Simulation summary

r²SCAN gives Mg3VNi4 (R-3m) (-2.4% uniaxial strain along [11-20], other dimensions held) an average nearest-neighbour interatomic distance of 2.469 Å, a distance from nickel to the closest atom in its first coordination shell of 2.413 Å and a d_max from Ni to its first coordination shell of 2.969 Å.

r²SCAN predicts that monoclinic Mg2Hf2Pt4SbAs3 (C2) (-2.4% biaxial strain in the (001) plane, other dimensions held) has an average nearest-neighbour interatomic distance of 2.607 Å, a distance from magnesium to the closest atom in its first coordination shell of 2.595 Å and a d_max from Mg to its first coordination shell of 3.066 Å.

HSE06+D3 predicts that 1T-PtS2 (P-3m1) (+3% biaxial strain in the (10-10) plane, other dimensions held) has an average nearest-neighbour interatomic distance of 2.373 Å, a distance from sulfur to the closest atom in its first coordination shell of 2.373 Å and a d_max from S to its first coordination shell of 2.392 Å.

r²SCAN gives tetragonal Ta3B2 (P4/mbm) (-4.5% biaxial strain in the (110) plane, other dimensions held) an average nearest-neighbour interatomic distance of 2.176 Å, a distance from boron to the closest atom in its first coordination shell of 1.807 Å and a d_max from B to its first coordination shell of 1.896 Å.

PBEsol gives tetragonal U2Pt2Sn (P4/mbm) (+3% shear strain between [100] and [001]) an average nearest-neighbour interatomic distance of 2.823 Å, a distance from uranium to the closest atom in its first coordination shell of 2.784 Å and a d_max from U to its first coordination shell of 3.003 Å.

r²SCAN gives tetragonal AuCuIn2O2Se2 (P-4m2) (on the lattice of AuCuBi2O2Se2) an average nearest-neighbour interatomic distance of 2.442 Å and a mean In-site bond distance (CN = 4) of 2.208 Å.

r²SCAN predicts that monoclinic Al2BNP2 (Cm) (on the lattice of Ga2BNP2) has an average nearest-neighbour interatomic distance of 1.862 Å and an average first-shell bond length around the Al site of 1.969 Å.

HSE06+D3 predicts that C7H7ClO4 (P-1) (+4.5% biaxial strain in the (010) plane, other dimensions held) has an average nearest-neighbour interatomic distance of 1.146 Å, a distance from chlorine to the closest atom in its first coordination shell of 1.722 Å and a d_max from Cl to its first coordination shell of 1.722 Å.

r²SCAN+rVV10 gives rhombohedral La3Te4 (R-3m) (on the lattice of La3Se4) an average nearest-neighbour interatomic distance of 3.056 Å and an average first-shell bond length around the Te site of 3.098 Å.

r²SCAN predicts that tetragonal CuCdGe2As4 (I-4) (+2.4% biaxial strain in the (001) plane, other dimensions held) has an average nearest-neighbour interatomic distance of 2.467 Å, a distance from germanium to the closest atom in its first coordination shell of 2.481 Å and a d_max from Ge to its first coordination shell of 2.500 Å.

PBEsol gives tetragonal YFeCd5 (P4/mmm) (on the lattice of YFeIn5) an average nearest-neighbour interatomic distance of 2.843 Å and an average first-shell bond length around the Cd site of 3.109 Å.

r²SCAN gives cubic Rh7Al (Fm-3m) (-2.25% biaxial strain in the (001) plane, other dimensions held) an average nearest-neighbour interatomic distance of 2.625 Å, a distance from rhodium to the closest atom in its first coordination shell of 2.625 Å and a d_max from Rh to its first coordination shell of 2.655 Å.

r²SCAN gives orthorhombic Y4Al5Zn (Amm2) (+1% uniaxial strain along [100], other dimensions held) an average nearest-neighbour interatomic distance of 2.810 Å, a distance from aluminum to the closest atom in its first coordination shell of 2.538 Å and a d_max from Al to its first coordination shell of 2.671 Å.

r²SCAN gives orthorhombic Mn2B (dimanganese boride) (Fddd) (+2.4% shear strain between [001] and [100]) an average nearest-neighbour interatomic distance of 2.098 Å, a distance from manganese to the closest atom in its first coordination shell of 2.113 Å and a d_max from Mn to its first coordination shell of 2.687 Å.

r²SCAN gives fluorite-type PtSn2 (Fm-3m) (+2.25% shear strain between [110] and [001]) an average nearest-neighbour interatomic distance of 2.789 Å, a distance from platinum to the closest atom in its first coordination shell of 2.789 Å and a d_max from Pt to its first coordination shell of 2.826 Å.

r²SCAN gives monoclinic Y2PdPb (P2_1/m) (on the lattice of Y2PdGe) an average nearest-neighbour interatomic distance of 2.875 Å and a mean Pb-site bond distance (CN = 9) of 3.029 Å.